{"formula": "OH/H-terminated Si(100)-(2×1) (one of each per dimer, all OH on the same side of the dimer row)", "case": "band of the bend of OH bonded to Si (the higher in wavenumber of 2 such; one mode per cell) at the reacting site before the step O-H* + O-MoO2Cl* → (O)2MoO2* + HCl (earlier: MoO2Cl2 binds at O-H and loses Cl as HCl), 1.2 nm² supercell", "xc": "r2SCAN+rVV10", "harmonic vibrational wavenumber ν̃ [cm-1]": 976, "harmonic band position after H → D exchange [cm-1]": 710}
{"formula": "zinc-blende AlAs", "sg": "F-43m, #216", "case": "oxygen–beryllium complex (O_As–Be_Al), charge 0, C3v symmetry, local vibrational mode: the highest of 7, 2-fold degenerate", "xc": "HSE06 at r2SCAN's lattice", "harmonic vibrational frequency (64-site supercell, single k-point) [cm-1]": 572}
{"formula": "HfO2", "sg": "Pca21", "case": "C on O's site, charge +1, at a 4-fold site of O, C1 symmetry, local vibrational mode: the only one, mainly a stretch of O-C", "xc": "r2SCAN", "remark": "its lab check passed, but had no case like this", "ω_harm [cm-1]": 909, "harmonic LVM frequency (defect carbon as ¹³C instead of ¹²C) [cm-1]": 887, "harmonic wavenumber after ¹⁶O → ¹⁸O isotopic substitution of one oxygen atom 1.46 Å from the defect's carbon [cm-1]": 892}
{"formula": "Ru(0001) with 0.25 ML of O in hcp hollows, (2×2)", "case": "band of the antisymmetric deformation of CH3 bonded to three Ru (the higher in wavenumber of 2 such; one mode per cell) at the reacting site after the step AlMe3 → AlMe2* + Me*, 1.0 nm² supercell", "xc": "PBEsol", "remark": "such values missed their lab check in r2SCAN+rVV10; the product may have lower forms", "harmonic vibrational wavenumber ν̃ [cm-1]": 1365}